First-principles data

Ti2AgGa (Fm-3m, #225) was studied in PBEsol, where its average volume per atom equals 16.1 Å^3/atom.
Within PBEsol, CdGa4Sb4Se (R3m) is found to have a heat of formation of -0.20 eV atom⁻¹.
NbAlN2 (P3m1, #156) was studied in rVV10, where its average DOS within approximately ±0.2 eV of the Fermi level equals 0.492 states/eV per atom and its average Fermi velocity equals 2.871 10⁵ m/s.
Within PBEsol, Li2AgPSe3S (Cm) is found to have a directionally averaged hole effective mass (harmonic mean) of 1.004 m₀, a shear modulus (VRH average) of 10.90 GPa, a Young's modulus (Voigt–Reuss–Hill average) of 29.65 GPa, a frequency of the highest optical mode at Γ in the computed cell of 501.9 cm⁻¹, a mixing energy relative to Li2AgPS4 and Li2AgPSe4 in the I-42m structure of -0.111 meV/atom and a Hill-averaged Poisson ratio of 0.360.